Computed values

With HSE06 ΔSCF on r²SCAN+rVV10 geometries, we obtain for a surface Hf atom (bonded to 6 O, and to F of the adsorbate; 1.1 Å below the adsorbate-free surface's top heavy atom) beside reacted WF6 (split into F5OW (with O from the slab, on Hf) and F (on Hf)) on bare m-HfO2(001) surface (at a coverage of 0.95/nm²) (remark: its lab check passed, but had no case like this; the surface is metastable, as it has a lower form; other products may be lower; less sure for a transition metal in a compound) a core-level Hf 4f7/2 binding-energy shift (relative to the substrate's own line) of -0.14 eV.